Calculated properties

Calculations on an O atom (neighbours Ga at 1.86 Å (which has 4 O), In at 2.16 Å (6 O), In at 2.16 Å (6 O)) in a-In-Ga-O (cation ratio In:Ga = 2:1) (defect-free, quenched sample 1, rearranged to a lower form, 1 eV broadening, energy scale calibrated to ZnO's measured peak) with LAK with a full core hole on r²SCAN geometries (remark: such values missed their lab check; a learned potential made the glass) yield a X-ray absorption onset E_onset at the O K edge (0.25 Mb criterion) of 531.38 eV, a spectral centroid E_c of the oxygen K-edge absorption in the range 528 to 548 eV of 538.79 eV, an E_peak (O K-edge XAS, peak 1 of 5) of 533.0 eV, an absorption peak position E_peak at the O K edge (peak 2 of 5) of 538.0 eV, an O K-edge photoabsorption peak location (no. 3 of 5) of 541.0 eV and an O K-edge XAS peak position (4th of 5 peaks) of 543.7 eV.
Calculations on an O atom (neighbours Ga at 1.80 Å (which has 4 O), Ga at 1.86 Å (4 O), In at 2.22 Å (5 O)) in amorphous In-Ga oxide (In:Ga = 1:2) (defect-free, quenched sample 8, 1 eV broadening, energy scale calibrated to ZnO's measured peak) with LAK with a full core hole on r²SCAN geometries (remark: such values missed their lab check; a learned potential made the glass) yield a X-ray absorption onset E_onset at the O K edge (0.25 Mb criterion) of 532.30 eV, a spectral centroid E_c of the oxygen K-edge absorption in the range 528 to 548 eV of 538.78 eV, an E_peak (O K-edge XAS, peak 1 of 2) of 533.7 eV and an absorption peak position E_peak at the O K edge (peak 2 of 2) of 537.6 eV.
With LAK with a full core hole on r²SCAN geometries, we obtain for an O atom (neighbours In at 2.00 Å (which has 5 O), In at 2.05 Å (5 O), In at 2.11 Å (6 O)) in a-InGaZnO (In:Ga:Zn = 2:1:1) (defect-free, quenched sample 5, 1 eV broadening, energy scale calibrated to ZnO's measured peak) (remark: such values missed their lab check; a learned potential made the glass) a X-ray absorption onset E_onset at the O K edge (0.25 Mb criterion) of 531.45 eV, a spectral centroid E_c of the oxygen K-edge absorption in the range 528 to 548 eV of 538.41 eV, an E_peak (O K-edge XAS, peak 1 of 2) of 534.0 eV and an absorption peak position E_peak at the O K edge (peak 2 of 2) of 538.6 eV.
With r²SCAN with half a core hole, we obtain for an O atom (of a hydroxyl; neighbours Zn at 2.01 Å (which has 4 O), Zn at 2.01 Å (4 O), Ga at 2.03 Å (5 O); H at 0.997 Å; 1.0 Å from the defect) at interstitial H (charge +1; as a hydroxyl; nearest metals Zn at 2.3 Å, Zn at 2.4 Å, Ga at 2.5 Å, Zn at 2.6 Å and Ga at 2.7 Å) in a-InGaZnO (In:Ga:Zn = 1:3:6) (1 eV broadening, energy scale calibrated to ZnO's measured peak) (remark: such values missed their lab check; a learned potential made the glass) a X-ray absorption onset E_onset at the O K edge (0.25 Mb criterion) of 533.95 eV, a spectral centroid E_c of the oxygen K-edge absorption in the range 528 to 548 eV of 540.67 eV, an E_peak (O K-edge XAS, peak 1 of 2) of 536.7 eV and an absorption peak position E_peak at the O K edge (peak 2 of 2) of 540.7 eV.
Calculations on an O atom (neighbours Ga at 1.84 Å (which has 4 O), Ga at 1.85 Å (4 O), Zn at 1.98 Å (4 O)) in a-InGaZnO (In:Ga:Zn = 2:1:2) (defect-free, quenched sample 7, 1 eV broadening, energy scale calibrated to ZnO's measured peak) with r²SCAN with a full core hole (remark: such values missed their lab check; a learned potential made the glass) yield a X-ray absorption onset E_onset at the O K edge (0.25 Mb criterion) of 532.71 eV, a spectral centroid E_c of the oxygen K-edge absorption in the range 528 to 548 eV of 538.63 eV and an O K-edge XAS peak position (only peak) of 535.5 eV.
Calculations on an O atom (neighbours Zn at 1.91 Å (which has 4 O), In at 2.09 Å (6 O), In at 2.18 Å (6 O), In at 2.64 Å (5 O)) in amorphous In-Zn oxide (In:Zn = 2:1) (defect-free, quenched sample 6, 1 eV broadening, energy scale calibrated to ZnO's measured peak) with r²SCAN with half a core hole (remark: such values missed their lab check; a learned potential made the glass) yield a X-ray absorption onset E_onset at the O K edge (0.25 Mb criterion) of 531.59 eV, a spectral centroid E_c of the oxygen K-edge absorption in the range 528 to 548 eV of 538.20 eV, an E_peak (O K-edge XAS, peak 1 of 2) of 534.6 eV and an absorption peak position E_peak at the O K edge (peak 2 of 2) of 538.9 eV.
With LAK with a full core hole on r²SCAN geometries, we obtain for an O atom (neighbours Ga at 1.89 Å (which has 5 O), Zn at 2.02 Å (4 O), In at 2.04 Å (5 O)) in amorphous InGaZnO4 with a low mass density of 5.53 g cm⁻³ (defect-free, quenched sample 7, 1 eV broadening, energy scale calibrated to ZnO's measured peak) (remark: such values missed their lab check; a learned potential made the glass) a X-ray absorption onset E_onset at the O K edge (0.25 Mb criterion) of 531.67 eV, a spectral centroid E_c of the oxygen K-edge absorption in the range 528 to 548 eV of 538.45 eV, an E_peak (O K-edge XAS, peak 1 of 3) of 533.5 eV, an absorption peak position E_peak at the O K edge (peak 2 of 3) of 536.9 eV and an O K-edge photoabsorption peak location (no. 3 of 3) of 539.5 eV.
Calculations on an O atom (neighbours Zn at 1.96 Å (which has 4 O), Zn at 1.98 Å (4 O), Zn at 2.03 Å (4 O), In at 2.20 Å (5 O); 2.44 Å from the defect) at an O vacancy (charge 0; the missing O was bonded to 2 In and 2 Zn; nearest metals In at 1.6 Å, In at 1.9 Å, Zn at 2.3 Å, Zn at 2.7 Å and Zn at 2.9 Å) in a-InGaZnO (In:Ga:Zn = 5:1:6) (1 eV broadening, energy scale calibrated to ZnO's measured peak) with LAK with a full core hole on r²SCAN geometries (remark: such values missed their lab check; a learned potential made the glass) yield a X-ray absorption onset E_onset at the O K edge (0.25 Mb criterion) of 532.04 eV, a spectral centroid E_c of the oxygen K-edge absorption in the range 528 to 548 eV of 538.22 eV and an O K-edge XAS peak position (only peak) of 534.3 eV.
With LAK with a full core hole on r²SCAN geometries, we obtain for an O atom (neighbours Zn at 1.91 Å (which has 4 O), Zn at 1.93 Å (4 O), Zn at 1.98 Å (4 O), Zn at 1.99 Å (4 O)) in a-In-Zn-O (cation ratio In:Zn = 1:3) (defect-free, quenched sample 7, 1 eV broadening, energy scale calibrated to ZnO's measured peak) (remark: such values missed their lab check; a learned potential made the glass) a X-ray absorption onset E_onset at the O K edge (0.25 Mb criterion) of 532.30 eV, a spectral centroid E_c of the oxygen K-edge absorption in the range 528 to 548 eV of 538.69 eV, an E_peak (O K-edge XAS, peak 1 of 3) of 535.4 eV, an absorption peak position E_peak at the O K edge (peak 2 of 3) of 537.9 eV and an O K-edge photoabsorption peak location (no. 3 of 3) of 545.3 eV.
With LAK with a full core hole on r²SCAN geometries, we obtain for an O atom (neighbours Zn at 1.95 Å (which has 4 O), Zn at 1.98 Å (4 O), In at 2.17 Å (5 O), In at 2.21 Å (6 O)) in amorphous In-Zn oxide (In:Zn = 1:1) (defect-free, quenched sample 7, 1 eV broadening, energy scale calibrated to ZnO's measured peak) (remark: such values missed their lab check; a learned potential made the glass) a X-ray absorption onset E_onset at the O K edge (0.25 Mb criterion) of 531.65 eV, a spectral centroid E_c of the oxygen K-edge absorption in the range 528 to 548 eV of 538.28 eV, an E_peak (O K-edge XAS, peak 1 of 2) of 533.9 eV and an absorption peak position E_peak at the O K edge (peak 2 of 2) of 537.4 eV.
With r²SCAN with a full core hole, we obtain for an O atom (of a hydroxyl; neighbours Ga at 1.87 Å (which has 5 O), Ga at 1.98 Å (5 O); H at 0.964 Å; 0.96 Å from the defect) at interstitial H (charge +1; as a hydroxyl; nearest metals Ga at 2.5 Å, Ga at 2.5 Å, Ga at 2.8 Å, Ga at 2.8 Å and In at 3.0 Å) in amorphous In-Ga-Zn oxide (In:Ga:Zn = 1:4:1) (1 eV broadening, energy scale calibrated to ZnO's measured peak) (remark: such values missed their lab check; a learned potential made the glass) a X-ray absorption onset E_onset at the O K edge (0.25 Mb criterion) of 533.87 eV, a spectral centroid E_c of the oxygen K-edge absorption in the range 528 to 548 eV of 539.42 eV, an E_peak (O K-edge XAS, peak 1 of 2) of 536.5 eV and an absorption peak position E_peak at the O K edge (peak 2 of 2) of 541.9 eV.
With r²SCAN with a full core hole, we obtain for an O atom (neighbours Ga at 1.93 Å (which has 4 O), Ga at 1.96 Å (4 O), Ga at 2.00 Å (5 O); 1.98 Å from the defect) at an O vacancy (charge +2; the missing O was bonded to 3 Ga; nearest metals Ga at 1.8 Å, Ga at 2.0 Å, Ga at 2.3 Å, Ga at 2.5 Å and Ga at 3.2 Å) in a-In-Ga-O (cation ratio In:Ga = 1:5) (1 eV broadening, energy scale calibrated to ZnO's measured peak) (remark: such values missed their lab check; a learned potential made the glass; includes a lasting rearrangement of the glass) a X-ray absorption onset E_onset at the O K edge (0.25 Mb criterion) of 532.58 eV, a spectral centroid E_c of the oxygen K-edge absorption in the range 528 to 548 eV of 538.39 eV, an E_peak (O K-edge XAS, peak 1 of 2) of 534.0 eV and an absorption peak position E_peak at the O K edge (peak 2 of 2) of 538.0 eV.